| Crystal | Symmetry | Theory | Result |
|---|---|---|---|
| Ag1 F4 In1 | P2$_{1}$/c, #14 | r2SCAN | avg. on-site spring constant k of Ag 61 N/m; avg. on-site spring constant k of In 334 N/m; avg. on-site spring constant k of F 106 N/m |
| Ba1 Pt1 | P6$_{3}$/mmc, #194 | r2SCAN | avg. on-site spring constant k of Ba 59 N/m; avg. on-site spring constant k of Pt 76 N/m |
| Na$_{2}$TiF$_{6}$ (sodium hexafluorotitanate) | P321, #150 | r2SCAN | avg. on-site spring constant k of Na 57 N/m; avg. on-site spring constant k of Ti 519 N/m; avg. on-site spring constant k of F 128 N/m |
| NH4(HF)3F | R3c | r2SCAN+rVV10 | avg. on-site spring constant k of N 1071 N/m; avg. on-site spring constant k of H 240 N/m; avg. on-site spring constant k of F 205 N/m |
| ordered SrTe$_{0.5}$Se$_{0.5}$ | R$\bar{3}$m, #166 | r2SCAN+rVV10 | avg. on-site spring constant k of Sr 70 N/m; avg. on-site spring constant k of Te 75 N/m; avg. on-site spring constant k of Se 66 N/m |
| Mn1 Se3 Th1 | Cmcm, #63 | r2SCAN | avg. on-site spring constant k of Mn 60 N/m; avg. on-site spring constant k of Th 143 N/m; avg. on-site spring constant k of Se 96 N/m |
| SrTiSi3O9 | P-6c2 | r2SCAN | avg. on-site spring constant k of Sr 65 N/m; avg. on-site spring constant k of Ti 376 N/m; avg. on-site spring constant k of Si 749 N/m; avg. on-site spring constant k of O 334 N/m |
| hexagonal promethium oxide | - | r2SCAN | avg. on-site spring constant k of Pm 236 N/m; avg. on-site spring constant k of O 151 N/m |
| BiInO$_{3}$ (bismuth indate) | R$\bar{3}$, #148 | r2SCAN | avg. on-site spring constant k of Bi 180 N/m; avg. on-site spring constant k of In 227 N/m; avg. on-site spring constant k of O 137 N/m |
| Ag1 Bi2 F1 O3 | P2$_{1}$/m, #11 | r2SCAN+rVV10 | avg. on-site spring constant k of Ag 102 N/m; avg. on-site spring constant k of Bi 204 N/m; avg. on-site spring constant k of O 137 N/m; avg. on-site spring constant k of F 51 N/m |
| Pd$_{2}$P$_{2}$O$_{7}$ (palladium pyrophosphate) | C2/c, #15 | r2SCAN | avg. on-site spring constant k of Pd 322 N/m; avg. on-site spring constant k of P 949 N/m; avg. on-site spring constant k of O 369 N/m |
| La2MnO2Se2 | Cmc21 | r2SCAN | avg. on-site spring constant k of La 168 N/m; avg. on-site spring constant k of Mn 107 N/m; avg. on-site spring constant k of O 143 N/m; avg. on-site spring constant k of Se 78 N/m |
| rock salt cesium iodide | - | r2SCAN+rVV10 | avg. on-site spring constant k of Cs 24 N/m; avg. on-site spring constant k of I 22 N/m |
| F2 O2 Sr2 | C2/m, #12 | r2SCAN | avg. on-site spring constant k of Sr 136 N/m; avg. on-site spring constant k of O 184 N/m; avg. on-site spring constant k of F 68 N/m |
| AlTe (aluminum monotelluride) | C2/m, #12 | r2SCAN+rVV10 | avg. on-site spring constant k of Al 130 N/m; avg. on-site spring constant k of Te 106 N/m |
| F5 Mn1 Y1 | C2/c, #15 | r2SCAN+U | avg. on-site spring constant k of Y 268 N/m; avg. on-site spring constant k of Mn 178 N/m; avg. on-site spring constant k of F 99 N/m |
| Ag1 Bi2 O6 Ru1 | R3, #146 | r2SCAN | avg. on-site spring constant k of Ag 75 N/m; avg. on-site spring constant k of Bi 146 N/m; avg. on-site spring constant k of Ru 501 N/m; avg. on-site spring constant k of O 147 N/m |
| MnIn2AlS6 | C2/c | r2SCAN | avg. on-site spring constant k of Mn 136 N/m; avg. on-site spring constant k of In 153 N/m; avg. on-site spring constant k of Al 125 N/m; avg. on-site spring constant k of S 132 N/m |
| cubic zirconium vanadate | Pa$\bar{3}$, #205 | r2SCAN | avg. on-site spring constant k of Zr 305 N/m; avg. on-site spring constant k of V 795 N/m; avg. on-site spring constant k of O 243 N/m |
| Mn2 S4 Ti1 | Cm, #8 | r2SCAN | avg. on-site spring constant k of Mn 78 N/m; avg. on-site spring constant k of Ti 116 N/m; avg. on-site spring constant k of S 113 N/m |
| Fe4 Si7 Ta4 | I4/mmm, #139 | r2SCAN | avg. on-site spring constant k of Ta 206 N/m; avg. on-site spring constant k of Fe 251 N/m; avg. on-site spring constant k of Si 197 N/m |
| RuTeSe | P213 | r2SCAN | avg. on-site spring constant k of Ru 245 N/m; avg. on-site spring constant k of Te 217 N/m; avg. on-site spring constant k of Se 177 N/m |
| Bi2 Cl1 O4 Sm1 | P4/mmm, #123 | r2SCAN | avg. on-site spring constant k of Sm 203 N/m; avg. on-site spring constant k of Bi 211 N/m; avg. on-site spring constant k of O 154 N/m; avg. on-site spring constant k of Cl 28 N/m |
| BaMoO$_{4}$ (barium molybdate) | I4$_{1}$/amd, #141 | r2SCAN | avg. on-site spring constant k of Ba 101 N/m; avg. on-site spring constant k of Mo 983 N/m; avg. on-site spring constant k of O 244 N/m |
| orthorhombic gadolinium fluoride | - | r2SCAN | avg. on-site spring constant k of Gd 242 N/m; avg. on-site spring constant k of F 105 N/m |
| ordered Zr$_{0.75}$Ti$_{0.25}$N | R$\bar{3}$m, #166 | r2SCAN | avg. on-site spring constant k of Zr 229 N/m; avg. on-site spring constant k of Ti 134 N/m; avg. on-site spring constant k of N 195 N/m |
| Au1 Ga1 Se2 | P4$_{2}$/m, #84 | r2SCAN+rVV10 | avg. on-site spring constant k of Au 115 N/m; avg. on-site spring constant k of Ga 147 N/m; avg. on-site spring constant k of Se 143 N/m |
| K2 Ni1 P2 | Cmcm, #63 | r2SCAN | avg. on-site spring constant k of K 30 N/m; avg. on-site spring constant k of Ni 145 N/m; avg. on-site spring constant k of P 145 N/m |
| Li1 Rb1 S1 | P4/nmm, #129 | r2SCAN | avg. on-site spring constant k of Rb 37 N/m; avg. on-site spring constant k of Li 41 N/m; avg. on-site spring constant k of S 65 N/m |
| LaCeN2 | R-3m | r2SCAN | avg. on-site spring constant k of La 139 N/m; avg. on-site spring constant k of Ce 166 N/m; avg. on-site spring constant k of N 64 N/m |
| As1 Au1 Ge1 | C2, #5 | r2SCAN | avg. on-site spring constant k of Au 163 N/m; avg. on-site spring constant k of Ge 177 N/m; avg. on-site spring constant k of As 184 N/m |
| Pd2 Si2 Tm1 | I4/mmm, #139 | r2SCAN | avg. on-site spring constant k of Tm 83 N/m; avg. on-site spring constant k of Pd 129 N/m; avg. on-site spring constant k of Si 168 N/m |